DFT results

[HSEsol] ScPd₂Zn₃ (space group P6/mmm), platinum atom occupying a palladium lattice site (Pt_Pd), 25% Pt doping: DOS near E_F (about ±0.4 eV) = 0.438 states/eV per atom
[optB88-vdW] Pd₂CuIn (space group I4/mmm), (100)-oriented surface, 6.1-Å-thick slab: DOS near E_F (about ±0.2 eV) = 0.368 states/eV per atom
[N12] RhNiAl (space group Fmmm) (remark: doubtful: it relaxed to a cell whose proportions differ from the given one's by over 8%): DOS near E_F (about ±0.4 eV) = 0.756 states/eV per atom
[AM05] TaWN2 (space group P3m1), Se substituting for N (next to 4 W), 25% Se: DOS near E_F (about ±0.4 eV) = 0.444 states/eV per atom
[AM05] Hf₃TaN₄ (space group Pmm2), neutral tantalum monovacancy (V_Ta), 32-atom supercell: DOS near E_F (about ±0.4 eV) = 0.275 states/eV per atom
[r2SCAN] Nb₂AlCo₅ (space group C222): calculated energy band gap = 0.00 eV
[PBEsol] FrNbF₆ (space group R3̄): minimum optical phonon frequency ω_min at the Γ point (imaginary modes negative) = 31.13 cm^-1
[SOGGA] Zr2AlSi2 (space group P-1), Ga substituting for Al, 1 in 6: DOS near E_F (about ±0.4 eV) = 0.447 states/eV per atom
[r2SCAN] La₂Pt₂Pd₄B (space group I4/mmm), nickel atom occupying a platinum lattice site (Ni_Pt), 1-in-8 replacement: lattice constant a = 6.061 Å, c lattice constant = 8.534 Å, average distance from the impurity site to its closest neighbour = 1.988 Å, per-atom volume change ΔV/V_0 = -0.683 %
[HSE06] AgAl5 (space group P4/mmm), Ga substituting for Al (site 1 of 3), 1 in 20: energy of substitution = 0.12 eV
[PBEsol] Ta₂AgAl₃ (space group P6₃/mmc), (101̄0)-oriented surface, 13.4-Å-thick slab: calculated energy band gap = 0.00 eV
[LDA] CaPt2Ga2 (space group I4/mmm) (remark: doubtful: it includes the strain energy of another functional's geometry): E_f = -0.83 eV atom⁻¹